Calculated properties

When an O atom (bonded to 3 Ga; 3.19 Å from the defect) at an O vacancy with one H 2.3 Å away (charge -1; as H on metal; the missing O was bonded to 3 Ga; the metals nearest to the vacant site are Ga at 1.0 Å, Ga at 1.7 Å, Ga at 3.0 Å, Ga at 3.5 Å and Ga at 3.6 Å) in Ga2O3 (amorphous) is calculated with r2SCAN (remark: not checked against measurements; a learned potential made the glass; metals trap two of the electrons; includes a lasting rearrangement of the glass; without the cell's charged background, about 0.2 eV higher per unit of positive charge; with the core hole its sign may differ), the O 1s binding energy shift in the initial-state approximation, relative to the O mean in the pristine film is 0.48 eV and the defect-induced initial-state shift in the O 1s binding energy of the same atom is 0.04 eV.
When Ti(N(CH3)2)3Cp adsorbed on Si-terminated C54-TiSi2(111) precovered with 17.6 Ti per nm² (in-plane cell area 1.82 nm²) is calculated with rev-vdW-DF2, the total net Bader charge summed over the adsorbate atoms is -2.31 e, the work function change upon adsorption, ΔΦ is -0.42 eV and the largest harmonic frequency of the adsorbed species is 3106 1/cm.
When the band of the O-H stretch of OH bonded to Si (one mode per cell) at the reacting site before the step Hf-O-H* + ZrCl4 → Hf-O-ZrCl3* + HCl (earlier: HfCl4 binds at O-H and loses Cl as HCl, then H2O replaces the grafted group's Cl with OH, releasing HCl (three times)) on (101) surface of α-cristobalite SiO2 with 4.9 Q³ silanols/nm² (in-plane cell area of 1.6 nm²) is calculated with r²SCAN+rVV10 (remark: not checked against measurements), the IR band intensity per simulation cell (electric field along the surface normal) is 7.2 km/mol.
When Sn on Ga's site next to Zn on Ga's site in InGaZnO4 (P2/m) (Ga and Zn ordered in rows, charge +1, spin 1/2, about C1 symmetry, nucleus: O with 1 Zn at 1.97 Å and 3 In at 2.17 to 2.19 Å, 2.87 Å from the atom with the most spin) is calculated with HSE06, the ¹⁷O A_iso is -5.10 MHz, the anisotropic ¹⁷O hyperfine coupling constant b (A∥ = a + 2b) is -7.65 MHz, the ¹⁷O NQCC is -0.59 MHz, the ηQ is 0.31, the N↑ − N↓ in the atom's Voronoi cell is 0.042 electrons and the site-projected net spin of s character (PAW sphere) is 0.001 electrons.
When N substituting for O adjacent to an O-site vacancy (N_O–V_O) in monoclinic HfO2 (P21/c, no. 14) (at O sites with 4 Hf neighbors (average 2.20 Å) and 4 Hf neighbors (average 2.20 Å), spin moment 1 μB in the 0 charge state and 0 μB in the -1 charge state, with the 0 charge state in a metastable structure) is calculated with HISS + one-dimensional multiphonon theory with HSE06 coupling (remark: such values missed their lab check badly, and real capture can be far faster), the electron capture cross-section σn at 300 K via direct multiphonon emission, defect charge q = 0 before capture is 3.8e-17 cm².
We ran r²SCAN+rVV10 on rev-vdW-DF2 geometries on an ordered monolayer of the phosphonic acid C10H6F17O3P (R-PO(OH)2 → RPO3H* + ½ H2, R = 1H,1H,2H,2H-perfluorodecyl) on bare WC(0001), ending in W (2.73 molecules/nm², 1 per cell) (remark: this kind of calculation missed its lab check; such changes were mostly too negative) and found that its work function change upon coating is -0.78 eV.
When an O atom (neighbours Zn at 1.92 Å (which has 4 O), Zn at 1.95 Å (4 O), Zn at 2.05 Å (3 O), Zn at 2.05 Å (4 O); 3.59 Å from the defect) at an O vacancy holding one H (charge -1; as H on metal; the missing O was bonded to 4 Zn; nearest metals Zn at 1.9 Å, Zn at 2.0 Å, Zn at 2.1 Å, Zn at 2.2 Å and Zn at 3.4 Å) in amorphous Ga-Zn-O with Ga:Zn = 1:5 is calculated with r2SCAN (remark: such values missed their lab check; a learned potential made the glass; it may ionize in a larger cell; metals trap two of the electrons, and in HSE06 such forms are almost never as stable as charge +1), the NQCC C_Q for ¹⁷O is -2.71 MHz and the asymmetry parameter η of the electric field gradient tensor is 0.56.
When an In atom (bonded to 6 O; 2.87 Å from the defect) at an O vacancy holding one H (charge -1; as H on metal; the missing O was bonded to 1 In, 2 Ga and 1 Zn; nearest metals Ga at 1.6 Å, Ga at 1.6 Å, Zn at 2.1 Å, In at 2.1 Å and In at 3.7 Å) in a-InGaZnO (In:Ga:Zn = 2:1:1) is calculated with HSE06 on r²SCAN geometries (remark: such values missed their lab check, which had only other elements; a learned potential made the glass; it may ionize in a larger cell; metals trap two of the electrons, and in HSE06 such forms are almost never as stable as charge +1), the C_Q (e²qQ/h) of ¹¹⁵In is -218 MHz.
We ran r2SCAN on Mg substituting for Si adjacent to S substituting for C (Mg_Si–S_C) in 4H-SiC (4H polytype, charge 0, on the Si site with 4 C at 1.88 to 1.89 Å and the C site with 4 Si at 1.89 Å, atom: S with 3 Si at 2.15 to 2.16 Å and 1 Mg at 2.34 Å, part of the defect) and found that its ground-state Bader charge of S is -1.58 e.
We ran r2SCAN on an In atom (neighbours O at 2.01, 2.12, 2.12, 2.27 and 2.31 Å; nearest metal Zn at 3.01 Å; 2.61 Å from the defect) at an O vacancy (charge +2; the missing O was bonded to 3 In and 1 Ga; nearest metals Ga at 2.3 Å, In at 2.6 Å, In at 2.6 Å, In at 2.6 Å and Zn at 2.7 Å) in a-InGaZnO (In:Ga:Zn = 4:1:1) (remark: such values missed their lab check, which had only other elements; a learned potential made the glass; the sign means little, as η is near 1) and found that its C_Q (e²qQ/h) of ¹¹⁵In is -366 MHz and its asymmetry parameter η of the electric field gradient tensor is 0.94.
When Al substituting for Hf adjacent to Sc substituting for Hf (Al_Hf–Sc_Hf) in ordered Hf0.5Zr0.5O2 (Pc, no. 7) (polar orthorhombic phase, Hf and Zr in alternate (001) planes, charge -1, spin 1/2, about C1 symmetry, nucleus: Sc with 7 O at 2.04 to 2.58 Å, part of the defect, 2.58 Å from the atom with the most spin) is calculated with r²SCAN on HSE06 geometries (remark: not checked against measurements; this charge is never the stable one), the scandium-45 quadrupole coupling constant (QCC) is -19.6 MHz.
When gaseous N2H4 (name: hydrazine) is calculated with G0W0@ωB97X-D3(BJ)//ωB97X-D3(BJ), the BE of occupied level 1 (levels counted from the highest, degeneracies grouped) is 10.3 eV, the BE of occupied level 2 (levels counted from the highest, degeneracies grouped) is 16.0 eV and the BE of occupied level 3 (levels counted from the highest, degeneracies grouped) is 17.4 eV.